DFT results

| compound | system | method | remark | CN_eff(O) | mean bond length of oxygen atoms [Å] |
|---|---|---|---|---|---|
| Ge-doped t-Hf₀.₅Zr₀.₅O₂ (P42/nmc, 9.38% Ge on cation sites) | no applied stress, one SQS realization with cell contents Zr₁₅Hf₁₄Ge₃O₆₄ | r2SCAN+rVV10 | - | 2.9 | 2.077 |
| Gd,Ta co-doped antipolar orthorhombic Pbca HfO₂ with 6.25% Gd and 6.25% Ta on the cation sites | no applied stress, one SQS realization with cell contents Hf₂₈Gd₂Ta₂O₆₄ | r2SCAN+rVV10 | - | 3.4 | 2.131 |
| polar orthorhombic (Pca21) Hf₀.₅Zr₀.₅O₂ with Al on 6.25% of the cation sites and compensating vacancies on 1.56% of the O sites | (111) film, -2% biaxial strain, one Hf₁₅Zr₁₅Al₂O₆₃ SQS | r2SCAN+rVV10 | the polar phase is strongly distorted | 3.2 | 2.101 |
| polar orthorhombic (Pca21) Hf₀.₅Zr₀.₅O₂ with Y on 6.25% of the cation sites and compensating vacancies on 1.56% of the O sites | (111) film, +1% biaxial strain, one Hf₁₅Zr₁₅Y₂O₆₃ SQS | r2SCAN+rVV10 | - | 3.4 | 2.146 |
| La,Ti-codoped polar orthorhombic (Pca2_1) ZrO₂ with La on 12.5% and Ti on 6.25% of the cation sites and compensating vacancies on 3.12% of the O sites | no applied stress, one SQS realization with cell contents Zr₂₆La₄Ti₂O₆₂ | r2SCAN+rVV10 | the polar phase is strongly distorted | 3.2 | 2.141 |
| tetragonal (P42/nmc) Hf0.25Zr0.75O2 with Ge on 6.25% of the cation sites | stress-free, one quasi-random Zr23Hf7Ge2O64 cell | r2SCAN+rVV10 | - | 3.0 | 2.101 |
| antipolar Pbca phase of Hf₀.₅Zr₀.₅O₂ with 6.25% Si substitution on the cation sublattice | +1% biaxial strain relative to the polar phase's (111) plane, lowest-energy orientation for this phase, one Hf₁₅Zr₁₅Si₂O₆₄ SQS cell | r2SCAN+rVV10 | - | 3.1 | 2.093 |
| Hf₀.₅Zr₀.₅O₂ with the monoclinic P21/c structure, Gd acceptors on 12.5% of the cation sublattice, O-site vacancies (3.12%) providing charge compensation | +2% biaxial strain relative to the polar phase's (111) plane, lowest-energy orientation for this phase, one Hf₁₄Zr₁₄Gd₄O₆₂ SQS cell | r2SCAN+rVV10 | - | 3.3 | 2.137 |